DFT results

crystal	case	method	remark	shortest B_ads–N_surf bond distance [Å]
BCl3 adsorbed on bare cubic TaN(100), distorted	coverage 0.65 per nm², intact	vdW-DF2	distant slab atoms move, so it may depend on the cell's size; the thin slab distorts; the surface is metastable, as it has a lower form; a bond of the surface opens	1.48